{"formula": "orthorhombic Cd₂HgZnS₂Se₂", "sg": "Aem2", "xc": "PBE0", "calculated Eg [eV]": 2.09}
{"formula": "(101̄0)-oriented rhombohedral TiNbC₂ surface", "sg": "R3̄m", "case": "5.4 Å thick film", "xc": "DFT-LDA", "density of states within about 0.2 eV of the Fermi energy [states/eV per atom]": 0.623}